DFT results

CaFeOSe in Pnma, neutral Fe self-interstitial, 32-site supercell; DFT (r2SCAN); largest displacement magnitude among host-lattice atoms 0.891 Å
La2Fe4AsPN2 in Amm2; DFT-PBEsol (remark: doubtful: it relaxed to a cell whose proportions differ from the given one's by over 8%); mean atomic volume 13.5 Å³ per atom
InAl₄P₄Sb in R3m, neutral antisite In on the Al sublattice (site 4 of 4), 40-atom supercell, referenced to the pure elements; SevenNet-l3i5 (machine-learned potential); ΔEf 0.69 eV
PtSe₂Br₂ in C2/m, sheet, 3-layer-thick film; optB88-vdW; calculated electronic band gap 0.78 eV